Computed values

* Ba3Sc4O9 [R-3]: HSE06 calculated least direct gap 5.33 eV, calculated band gap with spin-orbit coupling 5.09 eV
* Au2TaAl intermetallic [P4mm]: r2SCAN mean Bader charge (Au) -0.80 e, mean Bader charge (Ta) 0.36 e, mean Bader charge (Al) 1.24 e
* chromium titanium nitride (CrTiN2) [R-3m]: r2SCAN formation energy -1.4 eV per atom
* thallium vanadium chloride (Tl2VCl4) [I4/mmm]: r²SCAN+U+rVV10 field gradient Vzz (Tl) -3.43 ×10²¹ V/m², field gradient's asymmetry (Tl) 0.00, field gradient Vzz (V) -1.04 ×10²¹ V/m², field gradient's asymmetry (V) 0.00, quadrupole coupling size (V) 1.30 MHz, highest NQR line (V) 0.279 MHz
* ScCuZn3 intermetallic [P21/m]: r2SCAN mean Bader basin volume (Sc) 11.8 Å³, mean Bader basin volume (Cu) 15.1 Å³, mean Bader basin volume (Zn) 16.4 Å³
* La6CoPd3 [P21/c]: r2SCAN mean Bader basin volume (La) 27.6 Å³, mean Bader basin volume (Co) 25.5 Å³, mean Bader basin volume (Pd) 34.2 Å³
* NiSeS [P213]: r2SCAN nearest neighbours (Se–S) 2.23 Å, nearest neighbours (Ni–S) 2.41 Å
* Th5GeSb4 [I4/m]: r²SCAN+rVV10 formation energy -1.1 eV per atom
* yttrium niobium nitride (Y5NbN6) [C2/m]: r2SCAN shear modulus 140 GPa, Young's modulus 337 GPa, Poisson ratio 0.21, density 6.28 g/cm³, hydrostatic bulk modulus 190 GPa, universal anisotropy index 0.01
* Ti4Pt5Al intermetallic [P4/mmm]: r2SCAN sizes of spin moments (with spin-orbit coupling, Ti) 0.50 μB
* Zr5Mn4In [P4/mmm]: r2SCAN reflectance (450 nm) 49 %, reflectance (550 nm) 52 %, reflectance (633 nm) 56 %, reflectance (650 nm) 56 %
* Pt11Ga5 intermetallic [P2/m]: r2SCAN mean Bader charge (Pt) -0.44 e, mean Bader charge (Ga) 0.96 e